formula	symmetry	theory	formation enthalpy [eV/atom]	experimental value
La2O	P4/mmm	r2SCAN	-2.0	-
tetragonal Co<sub>4</sub>GeMn<sub>3</sub>	I4/mmm	r2SCAN	-0.2	-
cubic SiV	P2<sub>1</sub>3	r2SCAN	-0.5	-
orthorhombic Ca<sub>3</sub>Hg	Pnma	r2SCAN	-0.3	formation enthalpy -118 kJ/mol, or -0.307 eV/atom (298 K, Knudsen effusion mass spectrometry)
hexagonal BiPb	P-6m2	r2SCAN	0.1	-
orthorhombic GeIrTi	Pnma	r2SCAN	-0.8	-
tetragonal Ga<sub>2</sub>MoNi<sub>9</sub>	P4/mmm	r2SCAN	-0.2	-
orthorhombic BiLaSn	Cmcm	r2SCAN	-0.8	-
rock salt CTi	Fm-3m	r2SCAN	-1.0	formation enthalpy -183.4 kJ/mol, or -0.9504 eV/atom (298 K)
monoclinic F<sub>2</sub>O<sub>4</sub>Pb<sub>2</sub>S	C2/c	r²SCAN+rVV10	-2.0	-
Zr3Zn3N	Fd-3m	r2SCAN	-0.8	-
orthorhombic Ge<sub>2</sub>LaPt	Cmcm	r2SCAN	-1.0	-
Zr4MoZn3	P4/mmm	r2SCAN	-0.3	-
Sc4AlN3	P63/mmc	r2SCAN	-1.7	-
tetragonal Cu<sub>3</sub>Ni<sub>4</sub>Si	I4/mmm	r2SCAN	-0.2	-
monoclinic Nb<sub>2</sub>Ti<sub>5</sub>	C2/c	r2SCAN	0.1	-
tetragonal Ba<sub>2</sub>O<sub>6</sub>TaY	I4/m	r2SCAN	-3.5	-
hexagonal AlC<sub>2</sub>Nb<sub>3</sub>	P6<sub>3</sub>/mmc	r2SCAN	-0.6	-
Be2Ge2AsP3	C2	r2SCAN	-0.3	-
Y3ScO	Pm-3m	r2SCAN	-1.2	-
hexagonal GeYZn	P6<sub>3</sub>/mmc	r2SCAN	-0.8	-
alpha-CsFO<sub>2</sub>S	Pnma	r²SCAN+rVV10	-2.0	-
orthorhombic LiNb<sub>2</sub>O<sub>5</sub>	Cmcm	r2SCAN	-2.8	-
YMnSi	P4/nmm	r2SCAN	-0.7	-